According to DFT-PBEsol, a sheet of InS has a mean in-plane Young's modulus of the sheet of 57.77 N/m.
At the PET-MAD-S 1.6+D3(BJ) (machine-learned potential) level, a two-dimensional (2D) nanosheet of SnNBr shows a mean in-plane Young's modulus of the sheet of 131.1 N/m.
At the PET-OMAD-S (machine-learned potential) level, a sheet of Al2SeS shows a mean in-plane Young's modulus of the sheet of 72.51 N/m.
According to r2SCAN+rVV10, a two-dimensional (2D) nanosheet of Hf4N4Cl3Br has a mean in-plane Young's modulus of the sheet of 156.6 N/m.